TaMnBa₂O₆ (I4/mmm) | r²SCAN+U | maximum local magnetic moment 3.34 μ_B | μ_0M_s 0.00 T | FM stabilisation energy against the most favourable competing order -9 meV per magnetic atom
Pt₂PdP₆ (Pbca) | HSE06, with r²SCAN's spin-orbit correction | theoretical photodiode band gap 1.13 eV
KGeSb (R-3m) | strained cells' stresses (r²SCAN+rVV10) | P-wave modulus M as provided to AMSET 59 GPa
CO₂ (R3̄m) | BSE on r²SCAN | C K-edge linear dichroism 26.30 Mb | BSE core-exciton binding energy of the first C K-edge peak 7.6 eV
MgThAsN (R3̄m) | DFT (r2SCAN) | incompressibility 81 GPa
CoNi₅Na₂O₁₂ (P2/m) | r²SCAN+U | shear modulus 45 GPa | Young's modulus 113 GPa
IrSr₃ (Cmcm) | DFT (r2SCAN) | majority-minus-minority spin polarisation of the current 0.00 % | lowest plasma frequency ω_p along any direction 2.17 eV | ħω_p (largest principal component) 3.07 eV | resistivity–MFP product 28.6 10⁻¹⁶ Ω m² | resistivity–mean free path product along the most favorable axis 21.1 10⁻¹⁶ Ω m² | resistivity–mean free path product along the least favorable axis 41.2 10⁻¹⁶ Ω m²
θ-Ga₂Cu | r²SCAN+rVV10 | theoretical density 7.50 g cm⁻³ | energy relative to the most stable decomposition products 14 meV per atom | E_coh 3.49 eV atom⁻¹ | D(E_F) 0.23 per eV per atom
InCsSi₇Te₁₂ (P1) | DFT (PBEsol) | shear modulus 3 GPa | Young's modulus 7 GPa
Sn₃SbTe₂ (011̄1) (P3̄m1) | r²SCAN+rVV10 | surface energy 0.43 J m-2
zincite (ZnO) | hybrid DFT (HSE06) (remark: or more) | smallest HSE06 direct gap between the first and second conduction bands near the band edge 3 eV
2H-NbLiSe₂ | DFT (r2SCAN) | incompressibility 72 GPa